Calculated properties

* YAgOSe(11-20) surface in R-3m, 9.9 Å thick layer: HISS calculated band-gap energy 2.22 eV